* Li<sub>5</sub>Ca<sub>9</sub>(BO<sub>3</sub>)<sub>7</sub>F<sub>2</sub> [P1, triclinic]: r²SCAN, static, by perturbation theory largest static nonlinear optical coefficient d for parallel polarisations 0.72 pm/V, powder average of the second-order non-linear coefficient d at zero frequency 0.48 pm/V
* K3In2As3 [Cmce]: the static χ⁽²⁾, static, by perturbation theory largest static nonlinear optical coefficient d for parallel polarisations 0.00 pm/V, powder average of the second-order non-linear coefficient d at zero frequency 0.00 pm/V
* KF·2H<sub>2</sub>O [Pmc2<sub>1</sub>, orthorhombic]: r²SCAN, static, by perturbation theory largest static nonlinear optical coefficient d for parallel polarisations 0.23 pm/V, powder average of the second-order non-linear coefficient d at zero frequency 0.14 pm/V